DFT results

DFT (PBEsol) predicts that Ca2AuGa (Fm-3m) has a N(E) within ~0.4 eV of E_F of 0.571 states/eV per atom.
DFT (r2SCAN) gives a neutral H interstitial in KVS2O8 (C2/m) (36-atom cell, from the pure elements) an E_form of 0.81 eV.
DFT (PBEsol) predicts that Ga₂CuAuLa (Cmme, #67) has a N(E) within ~0.4 eV of E_F of 0.546 states/eV per atom.
DFT (PBEsol) predicts that manganese at the scandium position (Mn_Sc) in Pd₆HfSc (P6₃/mmc, #194) (1 out of 4) has a N(E) within ~0.4 eV of E_F of 0.568 states/eV per atom, a degree of spin polarisation around E_F of 5.60 %, a cell spin magnetic moment of 3.819 Bohr magnetons and a maximum atom-resolved spin moment of 3.867 Bohr magnetons.
SevenNet-0 (machine-learned potential) predicts that cobalt at the iron position (Co_Fe) in Ni₆RhFe (P4/mmm, #123) (1 out of 4) has an energy of substitution of 0.34 eV.
DFT (LDA) predicts that Zn₆CuPtBa₂ (R-3m, #166) has a formation energy from the elements of -0.24 eV/atom.
DFT (r2SCAN) gives a neutral platinum vacancy (V_Pt) (site 1 of 2) in Ni₉Pt₃Fe₄ (Cmmm, #65) (32-atom host supercell) a N(E) within ~0.4 eV of E_F of 0.578 states/eV per atom, a degree of spin polarisation around E_F of -54.30 %, a cell spin magnetic moment of 41.42 Bohr magnetons and a maximum atom-resolved spin moment of 3.362 Bohr magnetons.
TPSS predicts that Mg₂Sr₂BaAs₄ (C2/m, #12) (remark: doubtful: it includes the strain energy of another functional's geometry) has a formation energy from the elements of -1.05 eV/atom.
DFT (r2SCAN) gives Br substituting for Se in Cu3AsSe4 (P-43m) (1 in 16) an energy of substitution of -0.41 eV.
hybrid DFT (HSE06) predicts that MgCaGe (P4/nmm, #129) has an a-axis length of 4.414 angstrom, a length of lattice vector c of 7.331 angstrom, a ρ_calc of 3.185 g cm⁻³, an average distance from each atom to its closest neighbor of 2.891 angstrom and a minimum distance between any two atoms of 2.790 angstrom.
MS-PBEl predicts that an isolated sheet of AgNbTaS₄ (P3m1, #156) (number of layers: 1) (remark: doubtful) has a work function Φ of 5.76 eV.
DFT (LDA) predicts that the (010) surface of Al2AsSb (Pmc21) (14.4 Å film) has an E_surf of 0.66 J/m2.